Simulation summary

A C atom (bonded to 3 H, and to Ru of the surface) of intact adsorbed AlMe3 on (2×2)-O_hcp/Ru(0001) at θ_O = 0.25 (coverage 0.99 per nm²) was studied in r²SCAN ΔSCF on r²SCAN+rVV10 geometries (remark: its lab check passed, but had no case like this; partly dissociated, with a bond stretched by over 18%; at best metastable, as a reacted form is lower), where its C 1s core-level binding energy relative to EF (calibrated against one experimental peak) equals 283.71 eV.

A nearest-neighbor Zn_Ga–Zn_Ga pair in IGZO (InGaZnO4) in P2/m, no. 10 (Ga and Zn ordered in rows, charge +1, spin 3/2, about Cs symmetry, nucleus: Zn with 5 O at 1.96 to 2.07 Å, part of the defect, 2.0 Å from the atom with the most spin) was studied in PBEsol on HSE06 geometries (remark: a mean over unlike nuclei or directions; the isotropic part lacks core polarization), where its isotropic part of the zinc-67 hyperfine coupling equals -15.8 MHz and its b(⁶⁷Zn) (hyperfine convention A∥ = a + 2b) equals 3.90 MHz.

Within optB88-vdW//r²SCAN+rVV10, the reaction Hf(NEtMe)4 → Hf(NEtMe)3* + NEtMe* (opening one of the surface's Si-Si bonds; Hf(NEtMe)4 = tetrakis(ethylmethylamido)hafnium) on Si(100)-2×1:H, with a single H on every dimer atom (1.18 nm² cell) (remark: r2SCAN+rVV10 missed its lab check on barriers; crowded by its periodic images) is found to have a surface reaction barrier starting from the adsorbed state of 1.25 eV and an apparent activation energy relative to the separated reactants of 0.18 eV.

FeB-type PtY (r2SCAN structure, axes b < c < a) was studied in HSE06 + Boltzmann transport with a constant relaxation time (remark: the same calculation in r2SCAN missed its lab check on Hall coefficients for a constant mean free path; a component's sign depends on the scattering that is assumed), where its weak-field ordinary Hall coefficient at 295 K with the magnetic field along the a axis equals 1.82 ×10⁻¹⁰ m³/C, its weak-field ordinary Hall coefficient at 295 K with the magnetic field along the b axis equals -0.461 ×10⁻¹⁰ m³/C, its ordinary Hall coefficient R0 in the low-field limit (T = 295 K, H ∥ c, negative for electrons) equals 1.14 ×10⁻¹⁰ m³/C and its direction-averaged initial slope dρ_H/dB of the ordinary Hall resistivity at 295 K (negative if electron-like) equals 0.833 ×10⁻¹⁰ m³/C.

Cu_i in boron nitride (BN) in F-43m, no. 216 (charge -1, no free-carrier scattering, 1e20 defects/cm³) was studied in PBEsol (partly with r²SCAN force constants) + T-matrix and Boltzmann transport (remark: the same calculation in r2SCAN missed its lab check on dopants that give free carriers; the defect's scattering is probably a little low; from a small supercell, whose images affect the defect strongly), where its average phonon-defect scattering rate at 3 THz equals 1.7 ns⁻¹, its average phonon-defect scattering rate at 4 THz equals 11 ns⁻¹, its average phonon-defect scattering rate at 6 THz equals 370 ns⁻¹, its average phonon-defect scattering rate at 8 THz equals 210 ns⁻¹, its average phonon-defect scattering rate at 12 THz equals 210 ns⁻¹ and its average phonon-defect scattering rate at 16 THz equals 180 ns⁻¹.

the Zn + NH2 dissociation channel of the isolated Zn(NH2) molecule was studied in PBE0-D3(BJ)//ωB97X-D3(BJ) (remark: not checked against measurements), where its 0 K bond dissociation energy equals 1.05 eV.

A Zn atom (bonded to 5 O at 1.97 to 2.10 Å) in amorphous InGaZnO_x (In/Ga/Zn molar ratio 5/1/6) (defect-free, quenched sample 4) was studied in r²SCAN with semicore states (remark: such values missed their lab check; a learned potential made the glass; the sign means little, as η is near 1), where its QCC C_Q for Zn-67 equals 22.4 MHz.

a ligand-exchange intermediate for CrO2Cl2(g) + BH3(g) → CrH(O)2Cl(g) + BH2Cl(g) (singlet, with both the old and the new bonds) was studied in PW6B95-D3(BJ)//ωB97X-D3(BJ) (remark: not checked against measurements), where its ΔH(298 K) relative to separated reactants equals -47.7 kJ/mol.

the acid–base equilibrium [Au(NH3)3(H2O)]³⁺ ⇌ H⁺ + [Au(NH3)3(OH)]²⁺ in aqueous medium was studied in ωB97M-V/SMD//B3LYP-D4 with no outer waters and a literature proton hydration energy (remark: this method missed its lab check; the method's mean absolute error on like measurements is 4.1 log units), where its pKa value at 25 °C equals -11.2 and its ΔrG⦵(25 °C) equals -63.9 kJ/mol.

Within r²SCAN+rVV10, a surface Hf atom (bonded to 6 O, and to F of the adsorbate; 1.8 Å below the adsorbate-free surface's top heavy atom) beside intact adsorbed XeF2 on (-111)-oriented monoclinic HfO2 after surface hydroxylation (2.3 × 10¹⁴ terminal and 2.3 × 10¹⁴ bridging OH groups/cm²) (coverage 0.76 per nm²) (remark: at best metastable, as a reacted form is lower) is found to have a shortest Hf-O bond distance of 2.03 Å, a maximum Hf–O bond length of 2.24 Å and a surface–adsorbate Hf–F bond length of 2.26 Å.

a neutral Br atom interacting with a neutral Zr atom in vacuum (lowest electronic state found, relative to the separate atoms) was studied in scalar-relativistic Hartree-Fock (remark: not checked against measurements), where its two-body interaction energy at 0.7 Å separation equals 682.3 eV, its two-body interaction energy at 0.8 Å separation equals 426.5 eV, its two-body interaction energy at 0.9 Å separation equals 279.1 eV, its two-body interaction energy at 1 Å separation equals 186.4 eV, its two-body interaction energy at 1.1 Å separation equals 125.8 eV and its two-body interaction energy at 1.2 Å separation equals 84.99 eV.

the aqueous cleavage of the Si-O bond of Si(OH)2-O in the ring Si(OH)2O(Si(OH)2O)2 (a cluster model of strained SiO2) by HF2⁻ (3 further explicit waters, etchant at 1 mol/L, associative path) was studied in ωB97M-V/SMD//B3LYP-D4 (remark: this method missed its lab check), where its Eel(reactant complex) − Eel(separated reactants) equals -98.8 kJ/mol, its relative electronic energy of TS1 (Si–F bond forming, separated reactants = 0) equals -48.5 kJ/mol, its electronic energy of the adduct intermediate relative to the separated reactants equals -73.7 kJ/mol, its electronic energy ΔEel of the second TS (H transfer with rupture of the Si–O bond) referenced to the infinitely separated reactants equals -59.0 kJ/mol and its electronic energy of the post-reaction complex with respect to the separated reactants equals -91.0 kJ/mol.

Within DFT (LDA), vacancy-compensated Y-doped Pca2₁ ZrO2, Y on 6.25% of cation sites and vacancies on 1.56% of O sites (stress-free, one quasi-random Zr30Y2O63 cell, uniform polarization reversal with oxygen crossing the cation planes, through Pbcm) (remark: not checked against measurements) is found to have a transition-state energy for polarization switching, relative to the initial polar state of 134.1 meV per formula unit, an energy difference between the reversed and initial states at fixed dopant positions of 2.2 meV per formula unit and a Psp (half the switching charge along c) of 66.8 μC/cm2.

Within PBEsol ΔSCF on r²SCAN+rVV10 geometries, a surface Ru atom (bonded to 6 Al and 4 Ru, and to 2 C of the adsorbate; 0.2 Å above the adsorbate-free surface's top heavy atom) beside reacted MgCp2 (split into C5H5Mg (on Al and Ru) and C5H5 (on Ru)) on bare RuAl(110) (coverage 1.00 per nm²) (remark: its lab check passed, but had no case like this; other products may be lower) is found to have a ΔBE(Ru 3d5/2) vs. the substrate peak of 0.29 eV.

Within transition-state theory on r²SCAN+rVV10 (no better than guessing on published processes), the initial uptake of tetrakis(dimethylamido)hafnium after the inhibitor aniline (100 Pa; a layer with a one-molecule gap in each cell wherever it stays) on bare W(110) versus 4H-SiC(0001), with one H on each top Si atom (precursor at 10 Pa) (remark: this method missed its lab check on sticking probabilities; first steps on ideal surfaces, not a film's selectivity; this approach missed its lab check on selectivity; uptake on H-terminated SiC is rough; uptake on W(110) may be too high) is found to have a log10 of the uptake rate on W(110) over that on H-terminated SiC (150 °C) of 14.5, a log10 of the uptake rate on W(110) over that on H-terminated SiC (250 °C) of 13.6 and a log10 of the uptake rate on W(110) over that on H-terminated SiC (350 °C) of 12.8.

the gas-phase dissociation Al(EtCp)Me2 → AlMe2 + EtCp was studied in B2GP-PLYP-D3(BJ)//ωB97X-D3(BJ) (remark: not checked against measurements), where its 0 K bond dissociation energy equals 3.35 eV.

Within B3LYP-D4/C-PCM with 12 explicit outer waters, the [B(C2H3O2)(OH)3]⁻ anion in water (tetrahedral, singlet, ligand bound by 1 carboxyl O; ligand, in any protonation state: acetate) is found to have a mean length of the B–O bonds to the ligand's carboxyl donors of 1.561 Å, a mean B–O(hydroxo) distance of 1.456 Å, a total number of HBs donated to the outer solvating waters of 3 and a number of H-bonds accepted by the solute from the outer waters of 6.

an extra Ir atom in fluorosilicate glass (SiOF) with 7% F (mean over cells' lowest sites) was studied in DD-PBE0 on r²SCAN geometries (remark: not checked against measurements; the glass is a bond-switching model), where its transition level ε(3+/2+) measured from the VBM equals 1.19 eV, its transition level ε(2+/+) measured from the VBM equals 4.19 eV, its transition level ε(+/0) measured from the VBM equals 5.71 eV and its transition level ε(0/−) measured from the VBM equals 7.53 eV.

Cl⁻ formation from gaseous SiH2ClBr by electron-induced ion-pair dissociation, leaving SiH2Br⁺ was studied in ωB97M-V//ωB97X-D3(BJ) (remark: not checked against measurements), where its Eth (thermochemical, 0 K) equals 8.82 eV.

A free-standing 0.73 nm thick (110) film of Co in Fm-3m (6 atomic layers, 300 K, current along [1-10]) was studied in r²SCAN on rescaled PBEsol geometries (remark: not checked against measurements), where its width-normalized ballistic conductance equals 12.8 G₀/nm, its ballistic Landauer conductance per cross-sectional area G/A equals 1.33 ×10¹⁵ S/m², its per-area ballistic conductance ratio (G/A)/(G/A)_bulk equals 1.03, its fraction of bulk conductivity at the same constant scattering time equals 0.936 and its majority-spin fraction of the ballistic conductance equals 47 %.

Within harmonic transition-state theory on optB88-vdW//rev-vdW-DF2, the decomposition of chemisorbed or physisorbed TiI3 to surface-bound TiI2 and I on Si/Ti-terminated Ti5Si3(0001) (remark: the same calculation in rev-vdW-DF2 missed its lab check on barriers; the saddle is mainly another motion than the bond's breaking) is found to have a log₁₀ of the forward rate constant kf (s⁻¹) at 200 °C of 11.7, a log₁₀ of the forward rate constant kf (s⁻¹) at 300 °C of 11.8 and a log₁₀ of the forward rate constant kf (s⁻¹) at 400 °C of 11.9.

Within transition-state theory on CCSD(T)//PBE0-D3(BJ), the gas-phase reaction WO2HF → WO2 + HF (remark: not checked against measurements; the saddle lies below the separated products) is found to have a log10 k∞ (s⁻¹) at 200 °C of -21.8, a log10 k∞ (s⁻¹) at 300 °C of -15.3 and a log10 k∞ (s⁻¹) at 400 °C of -11.0.

The reaction HfCl* + F* + HCl(g) → HfCl2* + HF(g) at a top Hf atom (originally bonded to 6 F) on HfF4(100) (1.52 nm² cell) was studied in rev-vdW-DF2//r²SCAN+rVV10 (remark: not checked against measurements; a state may be metastable), where its ligand-uptake reaction energy equals 0.40 eV.

Mo-site vacancy in a-Mo2C (mean over sites) was studied in RPBE on r²SCAN geometries (remark: not checked against measurements; a learned potential made the glass; sites were chosen for an easy hop of the host's atom), where its Em (adjacent Mo atom into the vacancy) equals 0.83 eV.

Within RPBE//rev-vdW-DF2, O2(ads) on IrSi(011) (b < a < c setting) with outermost Si layer (remark: the same calculation in rev-vdW-DF2 missed its lab check on binding energies; some starts fell apart, so it may be short-lived) is found to have a Gibbs free energy change on adsorption (harmonic) at 200 °C and 10 Pa of -0.46 eV, a Gibbs free energy change on adsorption (harmonic) at 300 °C and 10 Pa of -0.21 eV and a Gibbs free energy change on adsorption (harmonic) at 400 °C and 10 Pa of 0.03 eV.

Within transition-state theory on RPBE//r²SCAN+rVV10, the etch step (*N)SiF3 + HF(g) + NH3(g) → *NH + NH3(g) + SiF4(g) (HF breaking the last Si-N back bond, with NH3 as the proton's relay; once the site has reacted with 2 HF; the site also has a dative bond) on β-phase Si3N4(0001) with mixed surface termination, 6.0 NH2 plus 6.0 NH per nm² (1.50 nm² cell) (remark: r2SCAN+rVV10 missed its lab check on barriers; the reference surface relaxed to a lower form) is found to have a common logarithm of the elementary-step rate constant in s⁻¹ at 25 °C, referenced to the adsorbed state of -2.3, a common logarithm of the elementary-step rate constant in s⁻¹ at 250 °C, referenced to the adsorbed state of 3.9 and a common logarithm of the elementary-step rate constant in s⁻¹ at 600 °C, referenced to the adsorbed state of 7.2.

Within HSE06+D3(BJ), a onefold-coordinated O atom bonded to a single Hf near the interface of amorphous HfO2 on monolayer WS2 (2.0 Å into the amorphous HfO2 from interface 1) (remark: one site in one model) is found to have a total spin moment in charge state 0 of 1 μB, a shortest bond length of the O atom, to Hf, charge state 0 of 2.052 Å, an intrinsic atomic orbital (IAO) partial charge of O in charge state 0 of -0.46 e and a peak single-atom spin from Hirshfeld population analysis, on O, in the 0 charge state of 0.78 μB.

Within PBEsol ΔSCF on HSE06 geometries, a Si atom (bonded to 4 O at 1.61 to 1.63 Å; 2.4 Å into the amorphous SiO2 from the Si/SiO2 interface at the channel's lower face) in a stack of HfO2/SiO2 (IL)/Si(110) (remark: atoms' shifts narrowly missed their lab check; one small model of the interface; the frozen core made Si's shifts 12% too large in test molecules; includes this model's interface dipole) is found to have a Si 2p CLS vs. mean BE inside the Si of 2.96 eV, an initial-state contribution to the Si 2p core-level shift relative to the mean line inside the Si of 1.07 eV and a Si 2p final-state shift vs. the mean BE inside the Si layer of 1.89 eV.

Within rev-vdW-DF2, single Ta adatom on a free-standing pristine 1H-NbS2 monolayer (where it lands) is found to have a Bader charge of Ta of 1.28 e, an atomic moment of tantalum by Hirshfeld analysis of 0.00 μB, a net spin moment of 0 μB, a nearest-neighbor Ta–S distance of 2.27 Å and a nearest-neighbor Ta–Nb distance of 2.96 Å.

Sc5Pd4Si6 in Immm (r2SCAN structure, axes a < b < c) was studied in LAK, where its G/A (ballistic) across (001) equals 0.137 ×10¹⁵ S/m², its G/A (ballistic) across (100) equals 0.276 ×10¹⁵ S/m², its G/A (ballistic) across (010) equals 0.186 ×10¹⁵ S/m², its G/A (ballistic) across (110) equals 0.262 ×10¹⁵ S/m², its G/A (ballistic) across (101) equals 0.268 ×10¹⁵ S/m² and its G/A (ballistic) across (011) equals 0.175 ×10¹⁵ S/m².

An O atom (bonded to 1 In and 3 Zn; 3.71 Å from the defect) at an O vacancy (charge 0; the missing O was bonded to 2 In and 1 Ga; nearest metals Ga at 1.5 Å, In at 1.8 Å, In at 2.5 Å, Ga at 3.4 Å and Zn at 3.5 Å) in amorphous InGaZnO_x (In/Ga/Zn molar ratio 3/1/2) was studied in DFT (r2SCAN) (remark: such values missed their lab check; a learned potential made the glass), where its ¹⁷O quadrupolar coupling constant C_Q equals 2.81 MHz and its asymmetry ηQ of the quadrupole coupling tensor equals 0.77.

An O atom (bonded to 3 Al at 1.89 to 2.05 Å and 1 Ti at 2.21 Å; 2.3 Å from the defect's centre; 2.1 Å into the amorphous Al2O3 from the electrode's outer plane) at an O vacancy (3.9 Å into the amorphous Al2O3 from the electrode's outer plane) in a stack of TiN(001)/a-Al2O3/TiN(001) stack with 5.2 extra O atoms per nm² was studied in r²SCAN ΔSCF (remark: atoms' shifts narrowly missed their lab check; one small model of the interface; the stack has a lower, rebuilt form; the oxide's binding energies are probably too high), where its O 1s core-level binding energy referenced to EF and calibrated against one experimental peak equals 530.64 eV.